First-principles data

Formula & System & Functional & Remark & Mean static electronic polarizability [Å³] \\
\hline
gaseous Ga(OiPr)2 & name: diisopropoxogallium & ωB97M-V without VV10//ωB97X-D3(BJ) & not checked against measurements & 17.8 \\